Simulation summary

r2SCAN+rVV10 run on SiMe3(NHSiMe3) adsorbed on θ-TaN(0001), with a full layer of NH in the places of the next N, coverage 1.12 per nm², intact (remark: an idealized termination) finished: minimum nonbonded H(ads)···Ta(surf) distance = 3.43 Å, largest N-H bond length change upon adsorption = 0.010 Å
r2SCAN+rVV10 run on CH4 on an a-Ta2O5 surface with an OH density of 4.7 nm⁻², molecular adsorption, coverage 0.79 nm⁻² (remark: one small patch, and a learned potential made the glass; the surface is metastable, as it has a lower form) finished: minimum nonbonded H(ads)···Ta(surf) distance = 3.13 Å, largest C-H bond length change upon adsorption = 0.004 Å